First-principles data

CH3I adsorbed on hydroxylated α-Al2O3(0001), with 15.3 bridging OH per nm², coverage 0.73 per nm², intact by ωB97M-V//r2SCAN+rVV10 (remark: not checked against measurements) → E_slab+ads − E_slab − E_ads,free -0.43 eV
gaseous GaCpCl2, name: dichloro(cyclopentadienyl)gallium by ωB97M-V//ωB97X-D3(BJ) → C 2p character of the vertically ionized orbital 88 %, Cl 3p character of the vertically ionized orbital 7 %, RMS radius of the orbital vacated by vertical ionization 1.9 Å